Simulation summary

* beta-MoSi₂ (P6₂22), fluorine interstitial: r2SCAN with HSE06 band edges (remark: a lower state may be missing; a further charge may be stable; this method missed its lab check) maximum stable charge state 1 e, lowest stable net charge -1 e
* a-In-Zn-O (cation ratio In:Zn = 1:1), In atom (neighbours O at 2.11, 2.11, 2.18 and 2.20 Å; H at 1.86 Å; nearest metal Zn at 3.03 Å; 1.86 Å from the defect) at an O vacancy holding one H (charge +1; as H on metal; the missing O was bonded to 2 In and 1 Zn; nearest metals Zn at 1.9 Å, In at 1.9 Å, In at 2.1 Å, Zn at 3.4 Å and Zn at 3.5 Å): r2SCAN (remark: not checked against measurements; a learned potential made the glass; without the cell's charged background, about 0.2 eV higher per unit of positive charge; with the core hole its sign may differ) initial-state In 1s core-level shift (CLS) from the mean In binding energy in the defect-free film 0.48 eV, change in the atom's initial-state In 1s binding energy on introducing the defect 0.73 eV
* wurtzite GaN with Zn on 8.33% of the cation sites and Hf on 8.33% of the cation sites, stress-free, one quasi-random Ga40Zn4Hf4N48 cell, single domain: r2SCAN (remark: not checked against measurements) elastic modulus C11 327 GPa, elastic modulus C12 134 GPa, elastic modulus C13 105 GPa, elastic modulus C33 333 GPa, elastic modulus C44 86 GPa
* β-Si₃N₄, substitutional zinc impurity at the silicon site, N↑ − N↓ equivalent to 1 μB at q = +1 and 2 μB at q = 0: HISS (remark: the spin is unsure; a lower electronic state was found; from an extrapolated curve; such values missed their lab check) Franck–Condon relaxation energy in charge state +1 after a vertical transition from charge state 0 1.74 eV
* interstitial Ru in a-SiCN:H with 21 at.% H, defect charge +1, EF at mid-gap, mean over cells (lowest-energy site in each): PBEsol on r2SCAN geometries (remark: not checked against measurements; the glass is a bond-switching model; the guest binds to a flaw of the glass in some cells; the glass settled further in some cells; this method may prefer other sites) E_sol vs. bulk Ru 1.77 eV, formation energy with μ_Ru set to the energy of an isolated Ru atom -6.00 eV
* tungstenite (WS₂) (P6₃/mmc), substitutional silicon impurity at the tungsten site: r2SCAN+rVV10 (remark: this charge state isn't settled) silicon Bader net charge at a total defect charge of 0 2.32 e
* CH₃Cl* → CH₃* + Cl* on Mo(321): harmonic transition-state theory on optB88-vdW//rev-vdW-DF2 (remark: the same calculation in rev-vdW-DF2 missed its lab check on barriers) 200 °C forward rate constant, log10(k/s⁻¹) 11.8, 300 °C forward rate constant, log10(k/s⁻¹) 12.0, 400 °C forward rate constant, log10(k/s⁻¹) 12.2, log10(k_rev/s⁻¹) at 300 °C, per site at unit coverages -12.2, log₁₀ of the surface reaction probability per collision from the gas phase at 300 °C 0.0
* amorphous In-Ga-Zn-O (In:Ga:Zn = 2:1:1), Ga atom (with a share of the trapped electrons; neighbours O at 1.91, 1.94 and 2.02 Å; nearest metal Zn at 2.48 Å; 1.62 Å from the defect) at an O vacancy (charge 0; the missing O was bonded to 1 Ga and 2 Zn; nearest metals Ga at 1.6 Å, Zn at 1.6 Å, Zn at 2.8 Å, Zn at 3.0 Å and Zn at 3.3 Å): r2SCAN ΔSCF (remark: not checked against measurements; a learned potential made the glass) Ga 2p core-level binding energy shift relative to the Ga average in the defect-free film -0.30 eV
* otherwise bromine-terminated Si(001) 2x1 surface, reaction SiH2Cl2(g) → SiH2Cl* + Cl* (dissociative adsorption) at the two atoms of one dimer (bare Si and bare Si), surface supercell of 2.36 nm²: transition-state theory on HSE06-D3(BJ)//r2SCAN+rVV10 with a CCSD(T) cluster correction (remark: r2SCAN+rVV10 missed its lab check on barriers) log10(rate/s⁻¹) per free site from the gas at 1 Torr, 400 °C 3.8, log10(rate/s⁻¹) per free site from the gas at 1 Torr, 600 °C 3.3, log10(rate/s⁻¹) per free site from the gas at 1 Torr, 800 °C 3.0, log10(rate/s⁻¹) per free site from the gas at 1 Torr, 1000 °C 2.8, log10 of the surface reaction rate constant in s⁻¹, starting from the adsorbed state, at 400 °C 10.5, log10 of the surface reaction rate constant in s⁻¹, starting from the adsorbed state, at 600 °C 11.0
* reaction 3/2 Mo(s) + MoOCl4(g) → 2 MoCl2(s) + 1/2 MoO2(s): RPBE//rev-vdW-DF2 (remark: this method missed its lab check, putting depositions too far uphill) ΔEel for the reaction -1.34 eV, Gibbs free energy of reaction at 200 °C and 1 bar partial pressure of each gas -0.16 eV, Gibbs free energy of reaction at 300 °C and 1 bar partial pressure of each gas 0.08 eV, Gibbs free energy of reaction at 400 °C and 1 bar partial pressure of each gas 0.31 eV
* Ga⁺ + OAc + 2e⁻ product channel in the electron ionization of gas-phase Ga(OAc): r2SCAN-D4//ωB97X-D3(BJ) (remark: not checked against measurements) 0 K thermochemical threshold energy 10.58 eV
* ZB AlN containing 16.7% erbium (cation basis), zero stress, one Al₄₀Er₈N₄₈ special quasirandom structure (SQS): r2SCAN+rVV10 (remark: the same calculation in HSE06 missed its lab check; 4f levels left out) computed VBM–CBM gap (counting any defect levels) 3.40 eV
* AlSb (F4̄3m), Si_Al at the ISF on the (111) plane, q = +1: HSE06 on r2SCAN geometries (VASP) (remark: not checked against measurements; uncertain by about 0.005 eV from the potential step across the fault) dopant segregation energy at the site closest to the fault plane, taken from the side of the polar fault with the lower dopant energy, negative values meaning segregation is favored 0.011 eV, dopant segregation energy at the most favorable site near the fault, taken from the side of the polar fault with the lower dopant energy, negative values meaning segregation is favored 0.000 eV
* polar orthorhombic ZrO₂, arsenic interstitial: r2SCAN (remark: the guest may have taken a host atom's site; this charge state isn't settled) d_min(As–Zr), q = -3 2.45 Å
* layered hexagonal (held flat) AlN with Be on 4.17% of the cation sites and O on 4.17% of the anion sites, stress-free, one quasi-random Al46Be2N46O2 cell: r2SCAN (remark: not checked against measurements) lattice constant a 3.285 Å, c-axis lattice constant 4.129 Å
* ZnGaInO₄ (P2/m), substitutional manganese impurity at the gallium site, Ga and Zn ordered in rows, charge +2, spin 1, about Cs symmetry, nucleus: In with 6 O at 2.15 to 2.34 Å, 3.61 Å from the atom with the most spin: HSE06 (remark: the isotropic part lacks core polarization) ¹¹⁵In isotropic hyperfine constant 4.86 MHz, anisotropic ¹¹⁵In hyperfine interaction constant b (A∥ = a + 2b) 1.38 MHz